Calculated properties

Within HSE06, Sm₂H₄S [R-3m] (remark: 4f levels left out) is found to have a calculated minimum direct band gap of 2.09 eV.